First-principles data

orthorhombic Pt₆Pd₅W (space group Immm) was studied in r²SCAN, where its mean Bader charge on tungsten atoms equals 1.46 e, its mean Bader charge on palladium atoms equals 0.05 e and its mean Bader charge on platinum atoms equals -0.28 e.

tetragonal Ga₄Zn₃PdSr₂ (space group P4̄m2) was studied in r²SCAN, where its mean Bader charge on strontium atoms equals 1.38 e, its mean Bader charge on palladium atoms equals -0.84 e, its mean Bader charge on zinc atoms equals -0.29 e and its mean Bader charge on gallium atoms equals -0.26 e.

orthorhombic ZnRh₃Mg₂Y₃ (space group Amm2) was studied in r²SCAN, where its mean Bader charge on yttrium atoms equals 1.60 e, its mean Bader charge on magnesium atoms equals 1.41 e, its mean Bader charge on rhodium atoms equals -2.45 e and its mean Bader charge on zinc atoms equals -0.26 e.

monoclinic V₃O₅F (space group P2/m) was studied in r2SCAN+U, where its mean Bader charge on vanadium atoms equals 2.16 e, its mean Bader charge on oxygen atoms equals -1.14 e and its mean Bader charge on fluorine atoms equals -0.77 e.

orthorhombic Al₅Co₆Fe (space group Cmmm) was studied in r²SCAN, where its mean Bader charge on iron atoms equals 0.30 e, its mean Bader charge on cobalt atoms equals -1.70 e and its mean Bader charge on aluminum atoms equals 1.98 e.

Within r²SCAN, monoclinic Zn₂AuAg₆ (space group C2/m) is found to have a mean Bader charge on silver atoms of -0.04 e, a mean Bader charge on gold atoms of -0.54 e and a mean Bader charge on zinc atoms of 0.40 e.

Within r²SCAN, tetragonal NiFeSrAs₂ (space group I4̄m2) is found to have a mean Bader charge on strontium atoms of 1.44 e, a mean Bader charge on iron atoms of 0.50 e, a mean Bader charge on nickel atoms of -0.03 e and a mean Bader charge on arsenic atoms of -0.95 e.

tetragonal In₃CuAs₂Se₂ (space group P4̄m2) was studied in r2SCAN+rVV10, where its mean Bader charge on copper atoms equals 0.41 e, its mean Bader charge on indium atoms equals 0.93 e, its mean Bader charge on arsenic atoms equals -0.83 e and its mean Bader charge on selenium atoms equals -0.76 e.

monoclinic AuPdV (space group C2/c) was studied in r²SCAN, where its mean Bader charge on vanadium atoms equals 1.17 e, its mean Bader charge on palladium atoms equals -0.46 e and its mean Bader charge on gold atoms equals -0.70 e.

aragonite-type SrCO₃ was studied in r²SCAN, where its mean Bader charge on strontium atoms equals 1.69 e, its mean Bader charge on carbon atoms equals 2.33 e and its mean Bader charge on oxygen atoms equals -1.34 e.

Cs3KSe4 (space group Immm) was studied in r2SCAN+rVV10, where its mean Bader charge on cesium atoms equals 0.77 e, its mean Bader charge on potassium atoms equals 0.79 e and its mean Bader charge on selenium atoms equals -0.78 e.

Within r²SCAN, tetragonal Ti₂CaSb₂O (space group P4/mmm) is found to have a mean Bader charge on calcium atoms of 1.46 e, a mean Bader charge on titanium atoms of 1.42 e, a mean Bader charge on antimony atoms of -1.46 e and a mean Bader charge on oxygen atoms of -1.39 e.

tetragonal AlAgCa₂ (space group P4/mmm) was studied in r²SCAN, where its mean Bader charge on calcium atoms equals 1.31 e, its mean Bader charge on silver atoms equals -1.25 e and its mean Bader charge on aluminum atoms equals -1.36 e.

tetragonal SnBa₅I₄ (space group I4/m) was studied in r2SCAN+rVV10, where its mean Bader charge on barium atoms equals 1.22 e, its mean Bader charge on tin atoms equals -2.20 e and its mean Bader charge on iodine atoms equals -0.98 e.

Within r²SCAN, tetragonal In₂Ni₉Y (space group P4/mbm) is found to have a mean Bader charge on yttrium atoms of 1.74 e, a mean Bader charge on nickel atoms of -0.28 e and a mean Bader charge on indium atoms of 0.39 e.

Within r²SCAN, orthorhombic AgCO₂N₃ (space group Pbcm) is found to have a mean Bader charge on silver atoms of 0.69 e, a mean Bader charge on carbon atoms of 1.77 e, a mean Bader charge on oxygen atoms of -0.50 e and a mean Bader charge on nitrogen atoms of -0.49 e.

Within r2SCAN+rVV10, tetragonal ordered La₄Sb₂.₅As₀.₅ (space group I4̄) is found to have a mean Bader charge on lanthanum atoms of 1.32 e, a mean Bader charge on antimony atoms of -1.74 e and a mean Bader charge on arsenic atoms of -1.83 e.

monoclinic AuAg₂F₈ (space group C2/m) was studied in r²SCAN, where its mean Bader charge on silver atoms equals 1.22 e, its mean Bader charge on gold atoms equals 2.05 e and its mean Bader charge on fluorine atoms equals -0.56 e.

WSe6AtCl6 (space group P-1) was studied in r2SCAN+rVV10, where its mean Bader charge on tungsten atoms equals 2.30 e, its mean Bader charge on selenium atoms equals 0.09 e, its mean Bader charge on astatine atoms equals 0.29 e and its mean Bader charge on chlorine atoms equals -0.52 e.

tetragonal Ni₄Y₂Ge₃P (space group P4mm) was studied in r²SCAN, where its mean Bader charge on yttrium atoms equals 1.73 e, its mean Bader charge on nickel atoms equals -0.28 e, its mean Bader charge on germanium atoms equals -0.48 e and its mean Bader charge on phosphorus atoms equals -0.91 e.

Within r²SCAN, tetragonal Y₅Si₂B₈ (space group P4/mbm) is found to have a mean Bader charge on yttrium atoms of 1.67 e, a mean Bader charge on silicon atoms of -1.67 e and a mean Bader charge on boron atoms of -0.62 e.

Within r2SCAN+U, trigonal InNiKF₆ (space group P3̄1c) is found to have a mean Bader charge on potassium atoms of 0.92 e, a mean Bader charge on nickel atoms of 1.49 e, a mean Bader charge on indium atoms of 2.18 e and a mean Bader charge on fluorine atoms of -0.76 e.

Within r²SCAN, orthorhombic Fe₁₄MnGe (space group Cmmm) is found to have a mean Bader charge on manganese atoms of 0.29 e, a mean Bader charge on iron atoms of 0.01 e and a mean Bader charge on germanium atoms of -0.45 e.

tetragonal AuMg₂Ge (space group P4/mmm) was studied in r²SCAN, where its mean Bader charge on magnesium atoms equals 1.60 e, its mean Bader charge on gold atoms equals -1.80 e and its mean Bader charge on germanium atoms equals -1.41 e.

orthorhombic Pt₂Mg (space group Pnma) was studied in r²SCAN, where its mean Bader charge on magnesium atoms equals 1.64 e and its mean Bader charge on platinum atoms equals -0.82 e.

triclinic C₁₆H₂₈Cl₂F₆P₂Pd (space group P1̄) was studied in r2SCAN+rVV10, where its mean Bader charge on palladium atoms equals 0.36 e, its mean Bader charge on carbon atoms equals 0.03 e, its mean Bader charge on phosphorus atoms equals 1.78 e, its mean Bader charge on hydrogen atoms equals 0.03 e, its mean Bader charge on chlorine atoms equals -0.55 e and its mean Bader charge on fluorine atoms equals -0.67 e.

Within r2SCAN+rVV10, orthorhombic HfCu₂K₂Te₄ (space group C222) is found to have a mean Bader charge on potassium atoms of 0.81 e, a mean Bader charge on copper atoms of 0.12 e, a mean Bader charge on hafnium atoms of 1.68 e and a mean Bader charge on tellurium atoms of -0.89 e.

Within r2SCAN+U, monoclinic Mn₂P₂O₇ (space group P2₁/c) is found to have a mean Bader charge on manganese atoms of 1.62 e, a mean Bader charge on phosphorus atoms of 3.90 e and a mean Bader charge on oxygen atoms of -1.58 e.

AgAu6Zn3 (space group P21/m) was studied in r²SCAN, where its mean Bader charge on silver atoms equals 0.24 e, its mean Bader charge on gold atoms equals -0.37 e and its mean Bader charge on zinc atoms equals 0.65 e.

Within r2SCAN+rVV10, Cs2HfI5Cl (space group I4mm) is found to have a mean Bader charge on cesium atoms of 0.85 e, a mean Bader charge on hafnium atoms of 2.18 e, a mean Bader charge on iodine atoms of -0.63 e and a mean Bader charge on chlorine atoms of -0.70 e.

Within r2SCAN+rVV10, Rb3Ag2CaCl9 (space group P-3m1) is found to have a mean Bader charge on rubidium atoms of 0.89 e, a mean Bader charge on silver atoms of 0.85 e, a mean Bader charge on calcium atoms of 1.56 e and a mean Bader charge on chlorine atoms of -0.66 e.

Ba2Ho(BO3)2Cl (space group P21/m) was studied in r²SCAN, where its mean Bader charge on barium atoms equals 1.63 e, its mean Bader charge on holmium atoms equals 2.27 e, its mean Bader charge on boron atoms equals 2.40 e, its mean Bader charge on oxygen atoms equals -1.58 e and its mean Bader charge on chlorine atoms equals -0.83 e.